crystal; symmetry; method; result
ordered Sn0.5Ge0.5; #187; DFT (PBEsol); density of states within about 0.2 eV of the Fermi level 0.051 states/eV per atom
TiWInC; #186; PBEsol+DMFT; "largest lasting moment of a d shell in the paramagnet 0.067 μB; largest instantaneous moment of a d shell 1.570 μB; mass enhancement of the quasiparticles 1.057"